## ordered RbCaCl₂.₅Br₀.₅ (Cmmm)
r2SCAN results
CBM effective mass: 0.42 mₑ

## In₅Al₂PAs₆ (Imm2)
PBEsol results
remark: doubtful: the gap is so narrow that the bands may be inverted
CBM effective mass: 0.02 mₑ

## tin(II) oxide (SnO), freestanding sheet
PBE results
remark: doubtful
CBM effective mass: 0.96 mₑ

## Ca₄Sc₂Mn₂O₁₁ (P4/mmm)
PBE results
remark: not the ground state; doubtful
CBM effective mass: 0.45 mₑ

## ordered GaAs₀.₇₅P₀.₂₅ (Cm), (001) biaxial strain, ε = -1%
r²SCAN+D3(BJ) results
CBM effective mass: 0.16 mₑ
lab value: GaAs0.75P0.25 (alloy, F-43m): electron mass 0.15 m_e (5.7e+18 carriers per cm³, 300 K, n-type, reflectivity and Faraday rotation)

## Na4Br3Cl (Pm-3m), +2% biaxial strain in the (001) plane, other dimensions held
r2SCAN results
CBM effective mass: 0.35 mₑ

## barium magnesium niobium oxide (Ba₃MgNb₂O₉) (P3̄m1), pressure: 10 GPa
GLLB-SC results
CBM effective mass: 0.87 mₑ

## MgPbS2 (R3m)
r²SCAN+rVV10 results
CBM effective mass: 0.55 mₑ

## beta-GaAlO₃, under uniaxial strain of +1.6% in the [100] direction, other dimensions fixed
PBEsol results
CBM effective mass: 0.31 mₑ

## ordered Ge₀.₂₅Si₀.₇₅O₂ (Cmmm), (001) biaxial strain, ε = +0.8%
PBE results
CBM effective mass: 0.42 mₑ

## lutetium orthoniobate (LuNbO₄) (P4̄m2)
rSCAN results
remark: doubtful
CBM effective mass: 0.68 mₑ

## Ga3Al3P4As2 (Pmm2)
r2SCAN results
CBM effective mass: 0.35 mₑ

## Na₅Sr₂As₃ (I4/mmm)
PBE results
remark: doubtful: the gap is so narrow that the bands may be inverted
CBM effective mass: 0.09 mₑ

## ordered Ge₀.₅Si₀.₅O₂ (P321)
BLYP results
CBM effective mass: 0.59 mₑ

## InGaO₃ (R3c), uniaxial strain ε = +1.5% along [0001]
r2SCAN results
CBM effective mass: 0.21 mₑ

## ScB₂N₃ (Fmm2)
LDA results
remark: doubtful: the gap is so narrow that the bands may be inverted
CBM effective mass: 0.48 mₑ

## Li₁₆Sb₂N₈O (R3̄), pressure: 9 GPa
PBE results
CBM effective mass: 0.50 mₑ

## silver orthothiophosphate (Ag₃PS₄) (Pmn2₁)
LAK results
CBM effective mass: 0.27 mₑ

## Cs2HgF4 (I4/mmm), at 2 GPa
PBE+D4 results
CBM effective mass: 0.65 mₑ

## Pb₂OF₅ (C2/m), lattice parameters set to Sn₂OF₅ values
LDA results
CBM effective mass: 0.66 mₑ

## Cu₆Hg₃As₄S₁₂ (R3), uniaxial strain ε = -3% along [0001]
PBEsol results
CBM effective mass: 0.09 mₑ

## Hf2TiVO8 (Cm), -2.25% uniaxial strain along [001]
PBEsol results
remark: doubtful
CBM effective mass: 2.44 mₑ

## ordered Ba₀.₅Sr₀.₅TiO₃ (R3m), (0001) biaxial strain, ε = +1%
PBEsol+U results
CBM effective mass: 0.97 mₑ

## beta-tridymite silicon(IV) oxide (P6₃/mmc), (0001) biaxial strain, ε = +1.2%
PBEsol results
CBM effective mass: 0.58 mₑ
lab value: SiO2 (amorphous): electron mass 0.5 m_e (film, tunnelling effective mass, thermally grown thin oxide, Fowler-Nordheim tunnelling)